{"formula": "a-Ga2O3", "case": "O atom (bonded to 3 Ga; 2.32 Å from the defect) at interstitial H (charge +1; as a hydroxyl; nearest metals Ga at 2.4 Å, Ga at 2.6 Å, Ga at 2.6 Å, Ga at 3.1 Å and Ga at 3.4 Å)", "xc": "r2SCAN meta-GGA", "remark": "not checked against measurements; a learned potential made the glass; includes a lasting rearrangement of the glass; without the cell's charged background, about 0.2 eV higher per unit of positive charge; with the core hole its sign may differ", "initial-state O 1s core-level binding energy shift relative to the O average in the defect-free film [eV]": 0.44, "change in the atom's initial-state O 1s binding energy on introducing the defect [eV]": 0.29}
{"formula": "amorphous gallium-zinc oxide (1:1 Ga:Zn)", "case": "O atom (bonded to 2 Ga and 1 Zn; 3.25 Å from the defect) at an O vacancy (charge 0; the missing O was bonded to 1 Ga and 3 Zn; nearest metals Ga at 1.6 Å, Zn at 1.8 Å, Zn at 2.5 Å, Zn at 2.7 Å and Ga at 3.6 Å)", "xc": "r2SCAN meta-GGA", "remark": "not checked against measurements; a learned potential made the glass; with the core hole its sign may differ", "initial-state O 1s core-level binding energy shift relative to the O average in the defect-free film [eV]": -0.32, "change in the atom's initial-state O 1s binding energy on introducing the defect [eV]": -0.01}
{"formula": "amorphous indium-gallium oxide (2:1 In:Ga)", "case": "O atom (bonded to 1 In and 2 Ga; 2.87 Å from the defect) at an O vacancy (charge 0; the missing O was bonded to 1 In and 2 Ga; nearest metals In at 1.7 Å, Ga at 1.8 Å, Ga at 2.5 Å, Ga at 3.3 Å and In at 3.4 Å)", "xc": "r2SCAN meta-GGA", "remark": "not checked against measurements; a learned potential made the glass; includes a lasting rearrangement of the glass; with the core hole its sign may differ", "initial-state O 1s core-level binding energy shift relative to the O average in the defect-free film [eV]": -0.03, "change in the atom's initial-state O 1s binding energy on introducing the defect [eV]": 0.21}
{"formula": "amorphous indium-zinc oxide (1:2 In:Zn)", "case": "O atom (bonded to 1 In and 3 Zn; 3.14 Å from the defect) at interstitial H (charge +1; as a hydroxyl; nearest metals Zn at 2.3 Å, In at 2.6 Å, In at 2.8 Å, In at 2.9 Å and Zn at 3.2 Å)", "xc": "r2SCAN meta-GGA", "remark": "not checked against measurements; a learned potential made the glass; without the cell's charged background, about 0.2 eV higher per unit of positive charge; with the core hole its sign may differ", "initial-state O 1s core-level binding energy shift relative to the O average in the defect-free film [eV]": 0.39, "change in the atom's initial-state O 1s binding energy on introducing the defect [eV]": 0.22}
{"formula": "amorphous In-Ga-Zn oxide (In:Ga:Zn = 10:1:1)", "case": "O atom (bonded to 3 In; 3.89 Å from the defect) at interstitial H (charge -1; as a hydroxyl; nearest metals Zn at 2.5 Å, In at 2.6 Å, In at 2.7 Å, In at 3.4 Å and In at 3.6 Å)", "xc": "r2SCAN meta-GGA", "remark": "not checked against measurements; a learned potential made the glass; it may ionize in a larger cell; metals trap two of the electrons, and in HSE06 such forms are almost never as stable as charge +1; includes a lasting rearrangement of the glass; without the cell's charged background, about 0.2 eV higher per unit of positive charge; with the core hole its sign may differ", "initial-state O 1s core-level binding energy shift relative to the O average in the defect-free film [eV]": -0.45, "change in the atom's initial-state O 1s binding energy on introducing the defect [eV]": -0.01}
{"formula": "amorphous 2:3:1 indium-gallium-zinc oxide", "case": "O atom (bonded to 2 In and 1 Ga; 3.23 Å from the defect) at interstitial H (charge -1; as a hydroxyl; nearest metals Zn at 2.4 Å, In at 2.5 Å, In at 2.5 Å, In at 2.6 Å and In at 2.9 Å)", "xc": "r2SCAN meta-GGA", "remark": "not checked against measurements; a learned potential made the glass; metals trap two of the electrons, and in HSE06 such forms are almost never as stable as charge +1; includes a lasting rearrangement of the glass; without the cell's charged background, about 0.2 eV higher per unit of positive charge; with the core hole its sign may differ", "initial-state O 1s core-level binding energy shift relative to the O average in the defect-free film [eV]": -0.17, "change in the atom's initial-state O 1s binding energy on introducing the defect [eV]": 0.10}
{"formula": "amorphous In-Ga-Zn oxide (In:Ga:Zn = 5:1:6)", "case": "O atom (neighbours Zn at 1.95 Å (which has 4 O), Zn at 2.03 Å (4 O), Zn at 2.08 Å (3 O), In at 2.21 Å (5 O); 2.55 Å from the defect) at interstitial H (charge -1; as H on metal; nearest metals Zn at 1.7 Å, Zn at 1.8 Å, Zn at 2.7 Å, Zn at 3.1 Å and Zn at 3.2 Å)", "xc": "r2SCAN meta-GGA", "remark": "not checked against measurements; a learned potential made the glass; usually not the lowest form at this charge; without the cell's charged background, about 0.2 eV higher per unit of positive charge; with the core hole its sign may differ", "initial-state O 1s core-level binding energy shift relative to the O average in the defect-free film [eV]": -0.12, "change in the atom's initial-state O 1s binding energy on introducing the defect [eV]": -0.30}
{"formula": "amorphous indium-zinc oxide (5:1 In:Zn)", "case": "O atom (bonded to 3 In and 1 Zn; 2.99 Å from the defect) at an O vacancy holding two H (charge +2; as one H on metal and a hydroxyl; the missing O was bonded to 4 In and 1 Zn; nearest metals Zn at 2.0 Å, In at 2.3 Å, In at 2.6 Å, In at 2.7 Å and In at 2.8 Å)", "xc": "r2SCAN meta-GGA", "remark": "not checked against measurements; a learned potential made the glass; without the cell's charged background, about 0.2 eV higher per unit of positive charge; with the core hole its sign may differ", "initial-state O 1s core-level binding energy shift relative to the O average in the defect-free film [eV]": 0.29, "change in the atom's initial-state O 1s binding energy on introducing the defect [eV]": -0.04}
{"formula": "amorphous InGaZnO4", "case": "O atom (bonded to 1 In, 1 Ga and 1 Zn; 3.81 Å from the defect) at an O vacancy holding one H (charge -1; as H on metal; the missing O was bonded to 1 In and 3 Zn; nearest metals In at 1.4 Å, Zn at 2.2 Å, Zn at 2.4 Å, Zn at 3.0 Å and In at 3.2 Å)", "xc": "r2SCAN meta-GGA", "remark": "not checked against measurements; a learned potential made the glass; metals trap two of the electrons, and in HSE06 such forms are almost never as stable as charge +1; includes a lasting rearrangement of the glass; without the cell's charged background, about 0.2 eV higher per unit of positive charge; with the core hole its sign may differ", "initial-state O 1s core-level binding energy shift relative to the O average in the defect-free film [eV]": -0.29, "change in the atom's initial-state O 1s binding energy on introducing the defect [eV]": -0.35}
{"formula": "amorphous 3:1:1 indium-gallium-zinc oxide", "case": "O atom (bonded to 1 In and 2 Ga; 2.60 Å from the defect) at an O vacancy holding one H (charge -1; as H on metal; the missing O was bonded to 3 In and 1 Ga; nearest metals Ga at 1.4 Å, In at 2.0 Å, In at 2.5 Å, In at 3.6 Å and Ga at 3.9 Å)", "xc": "r2SCAN meta-GGA", "remark": "not checked against measurements; a learned potential made the glass; metals trap two of the electrons, and in HSE06 such forms are almost never as stable as charge +1; without the cell's charged background, about 0.2 eV higher per unit of positive charge; with the core hole its sign may differ", "initial-state O 1s core-level binding energy shift relative to the O average in the defect-free film [eV]": 0.48, "change in the atom's initial-state O 1s binding energy on introducing the defect [eV]": -0.04}
{"formula": "amorphous 5:1:3 indium-gallium-zinc oxide", "case": "O atom (bonded to 2 In and 2 Zn; 3.51 Å from the defect) at an O vacancy (charge 0; the missing O was bonded to 3 In and 1 Zn; nearest metals In at 1.7 Å, In at 1.9 Å, Zn at 2.2 Å, In at 2.7 Å and In at 3.5 Å)", "xc": "r2SCAN meta-GGA", "remark": "not checked against measurements; a learned potential made the glass; with the core hole its sign may differ", "initial-state O 1s core-level binding energy shift relative to the O average in the defect-free film [eV]": 0.43, "change in the atom's initial-state O 1s binding energy on introducing the defect [eV]": 0.18}
{"formula": "amorphous 1:3:6 indium-gallium-zinc oxide", "case": "O atom (bonded to 2 Ga and 2 Zn; 2.94 Å from the defect) at interstitial H (charge -1; as H on metal; nearest metals Zn at 1.6 Å, Zn at 1.7 Å, Ga at 2.3 Å, Zn at 2.8 Å and In at 3.1 Å)", "xc": "r2SCAN meta-GGA", "remark": "not checked against measurements; a learned potential made the glass; usually not the lowest form at this charge; without the cell's charged background, about 0.2 eV higher per unit of positive charge; with the core hole its sign may differ", "initial-state O 1s core-level binding energy shift relative to the O average in the defect-free film [eV]": 0.48, "change in the atom's initial-state O 1s binding energy on introducing the defect [eV]": -0.10}
{"formula": "amorphous indium-gallium oxide (1:1 In:Ga)", "case": "O atom (neighbours Ga at 1.92 Å (which has 5 O), In at 2.15 Å (6 O), In at 2.22 Å (6 O), In at 2.28 Å (6 O)), defect-free, melt-quenched sample 1", "xc": "r2SCAN meta-GGA", "remark": "not checked against measurements; a learned potential made the glass", "initial-state O 1s core-level binding energy shift relative to the O average in the defect-free film [eV]": 0.09}
{"formula": "amorphous indium-zinc oxide (1:3 In:Zn)", "case": "O atom (bonded to 1 In and 4 Zn; 3.61 Å from the defect) at an O vacancy (charge 0; the missing O was bonded to 1 In and 3 Zn; nearest metals Zn at 1.8 Å, Zn at 1.8 Å, Zn at 1.8 Å, In at 2.2 Å and Zn at 3.1 Å)", "xc": "r2SCAN meta-GGA", "remark": "not checked against measurements; a learned potential made the glass; includes a lasting rearrangement of the glass; with the core hole its sign may differ", "initial-state O 1s core-level binding energy shift relative to the O average in the defect-free film [eV]": -0.58, "change in the atom's initial-state O 1s binding energy on introducing the defect [eV]": -0.09}
{"formula": "amorphous 4:2:3 indium-gallium-zinc oxide", "case": "O atom (bonded to 4 In; 3.18 Å from the defect) at an O vacancy (charge 0; the missing O was bonded to 2 In, 1 Ga and 1 Zn; nearest metals In at 1.7 Å, Zn at 1.9 Å, In at 2.5 Å, Ga at 2.6 Å and Zn at 3.5 Å)", "xc": "r2SCAN meta-GGA", "remark": "not checked against measurements; a learned potential made the glass; it may ionize in a larger cell; with the core hole its sign may differ", "initial-state O 1s core-level binding energy shift relative to the O average in the defect-free film [eV]": 0.30, "change in the atom's initial-state O 1s binding energy on introducing the defect [eV]": -0.05}
{"formula": "amorphous 3:1:2 indium-gallium-zinc oxide", "case": "O atom (bonded to 2 Ga and 1 Zn; 3.24 Å from the defect) at an O vacancy (charge +2; the missing O was bonded to 2 In and 1 Ga; nearest metals Ga at 2.4 Å, In at 2.6 Å, Ga at 3.2 Å, In at 3.3 Å and Zn at 3.4 Å)", "xc": "r2SCAN meta-GGA", "remark": "not checked against measurements; a learned potential made the glass; without the cell's charged background, about 0.2 eV higher per unit of positive charge; with the core hole its sign may differ", "initial-state O 1s core-level binding energy shift relative to the O average in the defect-free film [eV]": 0.43, "change in the atom's initial-state O 1s binding energy on introducing the defect [eV]": 0.33}
{"formula": "amorphous In-Zn oxide (In:Zn = 1:5)", "case": "O atom (bonded to 1 In and 3 Zn; 2.59 Å from the defect) at an O vacancy holding two H (charge 0; as two H on metals; the missing O was bonded to 1 In and 3 Zn; nearest metals Zn at 2.0 Å, Zn at 2.1 Å, In at 2.4 Å, Zn at 2.6 Å and Zn at 2.6 Å)", "xc": "r2SCAN meta-GGA", "remark": "not checked against measurements; a learned potential made the glass; with the core hole its sign may differ", "initial-state O 1s core-level binding energy shift relative to the O average in the defect-free film [eV]": 0.28, "change in the atom's initial-state O 1s binding energy on introducing the defect [eV]": 0.20}
{"formula": "amorphous 1:1:2 indium-gallium-zinc oxide", "case": "O atom (bonded to 2 In and 2 Zn; 3.54 Å from the defect) at interstitial H (charge +1; as a hydroxyl; nearest metals Ga at 2.4 Å, Zn at 2.5 Å, Zn at 2.6 Å, Zn at 2.8 Å and Ga at 2.9 Å)", "xc": "r2SCAN meta-GGA", "remark": "not checked against measurements; a learned potential made the glass; without the cell's charged background, about 0.2 eV higher per unit of positive charge; with the core hole its sign may differ", "initial-state O 1s core-level binding energy shift relative to the O average in the defect-free film [eV]": 0.21, "change in the atom's initial-state O 1s binding energy on introducing the defect [eV]": 0.11}
{"formula": "amorphous 2:1:1 indium-gallium-zinc oxide", "case": "O atom (bonded to 3 In and 1 Zn; to 2 In, 1 Ga and 1 Zn without the defect; 2.66 Å from the defect) at interstitial H (charge -1; as H on metal; nearest metals In at 1.8 Å, Zn at 1.9 Å, Zn at 1.9 Å, Zn at 2.3 Å and Ga at 3.2 Å)", "xc": "r2SCAN meta-GGA", "remark": "not checked against measurements; a learned potential made the glass; usually not the lowest form at this charge; without the cell's charged background, about 0.2 eV higher per unit of positive charge; with the core hole its sign may differ", "initial-state O 1s core-level binding energy shift relative to the O average in the defect-free film [eV]": -0.30, "change in the atom's initial-state O 1s binding energy on introducing the defect [eV]": -0.10}
{"formula": "amorphous In-Ga-Zn oxide (In:Ga:Zn = 1:2:1)", "case": "O atom (bonded to 1 In and 2 Ga; 3.98 Å from the defect) at an O vacancy holding one H (charge -1; as H on metal; the missing O was bonded to 1 In, 2 Ga and 1 Zn; nearest metals Ga at 1.6 Å, In at 1.8 Å, Ga at 2.1 Å, Zn at 2.6 Å and Zn at 3.6 Å)", "xc": "r2SCAN meta-GGA", "remark": "not checked against measurements; a learned potential made the glass; metals trap two of the electrons, and in HSE06 such forms are almost never as stable as charge +1; without the cell's charged background, about 0.2 eV higher per unit of positive charge; with the core hole its sign may differ", "initial-state O 1s core-level binding energy shift relative to the O average in the defect-free film [eV]": 0.00, "change in the atom's initial-state O 1s binding energy on introducing the defect [eV]": 0.19}
{"formula": "a-In2O3", "case": "O atom (bonded to 3 In; 3.31 Å from the defect) at interstitial H (charge +1; as a hydroxyl; nearest metals In at 2.7 Å, In at 2.7 Å, In at 2.7 Å, In at 2.8 Å and In at 2.9 Å)", "xc": "r2SCAN meta-GGA", "remark": "not checked against measurements; a learned potential made the glass; without the cell's charged background, about 0.2 eV higher per unit of positive charge; with the core hole its sign may differ", "initial-state O 1s core-level binding energy shift relative to the O average in the defect-free film [eV]": -0.32, "change in the atom's initial-state O 1s binding energy on introducing the defect [eV]": 0.10}
{"formula": "amorphous 2:1:3 indium-gallium-zinc oxide", "case": "O atom (bonded to 1 In, 1 Ga and 2 Zn; 3.76 Å from the defect) at an O vacancy holding two H (charge +2; as one H on metal and a hydroxyl; the missing O was bonded to 1 In and 3 Zn; nearest metals Zn at 1.7 Å, Zn at 2.2 Å, Zn at 2.2 Å, In at 2.5 Å and Zn at 3.0 Å)", "xc": "r2SCAN meta-GGA", "remark": "not checked against measurements; a learned potential made the glass; without the cell's charged background, about 0.2 eV higher per unit of positive charge; with the core hole its sign may differ", "initial-state O 1s core-level binding energy shift relative to the O average in the defect-free film [eV]": 0.77, "change in the atom's initial-state O 1s binding energy on introducing the defect [eV]": 0.45}
{"formula": "amorphous In-Ga-Zn oxide (In:Ga:Zn = 2:2:1)", "case": "O atom (bonded to 2 Ga and 1 Zn; 3.71 Å from the defect) at interstitial H (charge -1; as H on metal; nearest metals In at 1.8 Å, Ga at 2.7 Å, In at 2.9 Å, Ga at 3.3 Å and Ga at 3.7 Å)", "xc": "r2SCAN meta-GGA", "remark": "not checked against measurements; a learned potential made the glass; usually not the lowest form at this charge; includes a lasting rearrangement of the glass; without the cell's charged background, about 0.2 eV higher per unit of positive charge; with the core hole its sign may differ", "initial-state O 1s core-level binding energy shift relative to the O average in the defect-free film [eV]": 0.53, "change in the atom's initial-state O 1s binding energy on introducing the defect [eV]": -0.05}
{"formula": "amorphous In-Ga-Zn oxide (In:Ga:Zn = 4:1:1)", "case": "O atom (bonded to 3 In and 1 Zn; 3.21 Å from the defect) at interstitial H (charge -1; as a hydroxyl; nearest metals Ga at 2.5 Å, In at 2.6 Å, In at 2.7 Å, Ga at 2.8 Å and In at 3.1 Å)", "xc": "r2SCAN meta-GGA", "remark": "not checked against measurements; a learned potential made the glass; metals trap two of the electrons, and in HSE06 such forms are almost never as stable as charge +1; includes a lasting rearrangement of the glass; without the cell's charged background, about 0.2 eV higher per unit of positive charge; with the core hole its sign may differ", "initial-state O 1s core-level binding energy shift relative to the O average in the defect-free film [eV]": 0.03, "change in the atom's initial-state O 1s binding energy on introducing the defect [eV]": -0.10}
{"formula": "amorphous 1:3:2 indium-gallium-zinc oxide", "case": "O atom (bonded to 1 In, 1 Ga and 1 Zn; 1.78 Å from the defect) at interstitial H (charge -1; as a hydroxyl; nearest metals Ga at 2.4 Å, In at 2.7 Å, In at 2.8 Å, Ga at 3.1 Å and Zn at 3.4 Å)", "xc": "r2SCAN meta-GGA", "remark": "not checked against measurements; a learned potential made the glass; metals trap two of the electrons, and in HSE06 such forms are almost never as stable as charge +1; without the cell's charged background, about 0.2 eV higher per unit of positive charge; with the core hole its sign may differ", "initial-state O 1s core-level binding energy shift relative to the O average in the defect-free film [eV]": -0.12, "change in the atom's initial-state O 1s binding energy on introducing the defect [eV]": 0.54}